Fe6TlSn (P4/mmm), on the lattice of Fe6AlSn; PBEsol; electronic DOS in a window of about ±0.2 eV centered on the Fermi energy 0.760 states/eV per atom; spin polarization near E_F -31.65 %; highest spin moment of any atom 2.507 μB; MCA energy (positive for easy-axis anisotropy) -0.007 meV per atom; MAE per unit volume (positive for easy-axis anisotropy) -0.093 MJ/m³; atomic orbital magnetic moment (most magnetic element) 0.051 μB
tetragonal TaV7 (I4/mmm), at 12 GPa; HISS; electronic DOS in a window of about ±0.2 eV centered on the Fermi energy 1.125 states/eV per atom
Ti5WMn4 (P4/mmm), at 12 GPa; PBEsol; electronic DOS in a window of about ±0.2 eV centered on the Fermi energy 1.049 states/eV per atom
tetragonal ZrPt6Cu (P4/mmm), at 4 GPa; optPBE-vdW; electronic DOS in a window of about ±0.2 eV centered on the Fermi energy 0.855 states/eV per atom
orthorhombic Ba2IrPtIn4 (Amm2); N12 (remark: doubtful); electronic DOS in a window of about ±0.2 eV centered on the Fermi energy 0.435 states/eV per atom
Ba2Ag2SnSe4S (Cm); optB88-vdW; electronic DOS in a window of about ±0.2 eV centered on the Fermi energy 0.164 states/eV per atom
hexagonal LuAuSi (P-6m2); r²SCAN+D4; electronic DOS in a window of about ±0.2 eV centered on the Fermi energy 0.215 states/eV per atom
tetragonal Sc2CdGa2 (P4/mbm); HSE06 (remark: doubtful: it relaxed to a cell whose proportions differ from the given one's by over 8%); electronic DOS in a window of about ±0.2 eV centered on the Fermi energy 0.428 states/eV per atom
Fe2Pt6CuAg (Cm); r2SCAN; electronic DOS in a window of about ±0.2 eV centered on the Fermi energy 0.554 states/eV per atom; spin polarization near E_F -34.83 %; highest spin moment of any atom 3.368 μB
tetragonal Mg3Lu4Al (P4/mmm), +2.4% biaxial strain in the (001) plane; r²SCAN+D3(BJ)+SOC; electronic DOS in a window of about ±0.2 eV centered on the Fermi energy 0.740 states/eV per atom; strain energy 5.803 meV per atom; direction-averaged in-plane stress σ_ip (positive for tension) 1.655 GPa
Nb2V2B3 (C2/m); LDA; electronic DOS in a window of about ±0.2 eV centered on the Fermi energy 0.481 states/eV per atom
tetragonal HfFeIr2Co2Al2 (P-4m2); PBEsol; electronic DOS in a window of about ±0.2 eV centered on the Fermi energy 0.722 states/eV per atom; spin polarization near E_F -37.96 %; highest spin moment of any atom 2.879 μB